First-principles data

Calculations on SrCaNCl (R-3m) with DFT (LDA) yield an electron effective mass of 0.56 m0. Calculations on AcAgOSe (P4/nmm, No. 129) with DFT (r2SCAN) yield an electron effective mass of 0.22 m0. Calculations on CsK₃Au₂BiSb (Pm, No. 6) with MGGAC yield an electron effective mass of 0.38 m0. With DFT (r2SCAN), we obtain for Cd₂Mg₂S₃Se (Amm2, No. 38) an electron effective mass of 0.22 m0. With DFT-PBEsol, we obtain for LaThN₂I (P2₁/m, No. 11) (remark: doubtful) an electron effective mass of 0.46 m0. Calculations on Cd2ZrO4 (Imma) with DFT (r2SCAN) yield an electron effective mass of 0.33 m0. With DFT-PBEsol, we obtain for PbCd2Se3 (P3m1) an electron effective mass of 0.20 m0. Calculations on In₄GaAs₂P₃ (R3m, No. 160) with DFT (r2SCAN) yield an electron effective mass of 0.05 m0. With BLYP, we obtain for the zinc mercury titanium oxide ZnHgTi₂O₆ (R3, No. 146) (remark: doubtful) an electron effective mass of 1.65 m0. Calculations on Pb₃Sn₂Se₂Te₃ (Imm2, No. 44) with DFT (r2SCAN) yield an electron effective mass of 0.13 m0. With rVV10, we obtain for InGeS₃ (P3̄1m, No. 162) an electron effective mass of 0.15 m0. Calculations on the titanium rhodium arsenide TiRhAs (F4̄3m, No. 216) with LAK yield an electron effective mass of 0.63 m0. Calculations on the lithium bismuth sulfide Li₃BiS₄ (I4̄2m, No. 121) with DFT (LDA) (remark: doubtful) yield an electron effective mass of 0.69 m0. With hybrid DFT (HSE06), we obtain for In5AsSb4 (Cm) (remark: doubtful: the gap is so narrow that the bands may be inverted) an electron effective mass of 0.01 m0. Calculations on the magnesium lanthanum niobium oxide Mg₂LaNbO₆ (I4/m, No. 87) with DFT (r2SCAN) yield an electron effective mass of 0.36 m0. Calculations on Sc₂InAl₂GaN₆ (Pm, No. 6) with DFT-PBEsol yield an electron effective mass of 0.50 m0.